Simulation summary

According to HSE, an O atom (bonded to 1 Al at 1.76 Å and 2 Zn at 1.91 to 1.95 Å; bonded to the added Al; 5.5 Å into the amorphous InGaZnO4 from the other interface) at Al on Ga's site with added H (charge +1; 6.3 Å into the amorphous InGaZnO4 from the interface) in a stack of amorphous InGaZnO4 with an amorphous SiO2 overlayer (model #2) (remark: one small model of the interface; includes a wider rearrangement of the stack) has a ground-state intrinsic atomic orbital (IAO) charge on the oxygen atom of -1.13 e.

At the HSE level, an O atom (bonded to 3 Al at 1.75 to 1.82 Å; 2.6 Å from the defect's centre; 3.3 Å into the amorphous Al2O3 from the interface at the N face (000-1) of GaN) at interstitial H (charge -1; 3.2 Å into the amorphous Al2O3 from the interface at the N face (000-1) of GaN) in a stack of Al2O3/GaN(0001) stack (remark: one small model of the interface; the glass has partly ordered; includes a wider rearrangement of the stack) shows a ground-state intrinsic atomic orbital (IAO) charge on the oxygen atom of -0.91 e.

At the HSE level, an O atom (bonded to 1 C at 1.43 Å and 2 Si at 1.76 to 1.78 Å; 2.0 Å from the defect's centre; 0.7 Å into the amorphous SiO2 from the interface) at a Si dangling bond (backed by three C) with added H (charge +1; spin moment 1 μB; 0.5 Å into the amorphous SiO2 from the interface) in a stack of SiO2 on 4H-SiC(1-100) (remark: one small model of the interface; the defect has rebonded away from its first site) shows a ground-state intrinsic atomic orbital (IAO) charge on the oxygen atom of -0.54 e.

At the HSE level, an O atom (bonded to 1 H at 0.97 Å and 2 In at 2.10 to 2.15 Å; bonded to the added H; 1.1 Å into the amorphous In3GaZn2O8 from the interface) at an O vacancy with added 2 H (charge +4; 2.3 Å into the amorphous In3GaZn2O8 from the interface) in a stack of all-amorphous Al2O3-on-In3GaZn2O8 stack (remark: one small model of the interface; includes a wider rearrangement of the stack; an unsure alignment; the passivant doesn't stay bonded at the defect; the defect has rebonded away from its first site) shows a ground-state intrinsic atomic orbital (IAO) charge on the oxygen atom of -0.72 e.